{"compound": "tungsten trioxide (WO3)", "space_group": "P-42_1m, tetragonal", "experiment": "WO3 (P21/c): bulk modulus = 27 GPa", "method": "r2SCAN", "bulk modulus B0 [GPa]": 138}